r²SCAN gives La2Pd3CuSb4 (#115) a plasma frequency of 3.44 eV, an rms band velocity at the Fermi level of 5.35 ×10⁵ m/s, a ρλ of 24.1 ×10⁻¹⁶ Ω m², an ωp,min of 3.01 eV, a maximum plasma frequency of 3.63 eV and a resistivity–mean free path product along the best axis of 21.8 ×10⁻¹⁶ Ω m².